r2SCAN on HSE06 geometries run on Si, Te-vacancy complex (V_{Si}–Te_{Si}), charge -1, spin 1/2, about Cs symmetry, nucleus: Si with 4 Si at 2.36 to 2.37 Å, 6.15 Å from the atom with the most spin, mean of 2 alike (remark: the isotropic part lacks core polarization) finished: A_iso(²⁹Si) = -11.0 MHz, axial spin-dipolar term b of the ²⁹Si A-tensor (A∥ = a_iso + 2b) = -1.73 MHz